Cl-terminated Si$_{0.5}$Ge$_{0.5}$(100)-(2×1) (one Cl per dimer atom), recoil ejection of SiCl from the surface, Si at z$_{top}$ − 2.10 Å (z$_{top}$ = highest atom), SiCl kicked as one unit along the outward normal, bonded to the surface via 2 Si-Si and 1 Si-Ge, A = 1.22 nm², T = 0 K, 8.721 eV recoil, single trajectory
functional: r²SCAN molecular dynamics
peak restoring force F$_{max}$ on SiCl: 4.53 eV/Å
outward normal displacement Δz of SiCl at the force maximum: 1.16 Å
polar angle of the SiCl flight direction upon escape from the surface: 20 degrees
translational kinetic energy of SiCl parallel to the surface at the moment of escape: 0.09 eV
internal (rotational + vibrational) kinetic energy of the ejected SiCl as it comes clear: 0.58 eV
kinetic energy E$_{k}$ of the slab as the SiCl comes free of the surface: 0.97 eV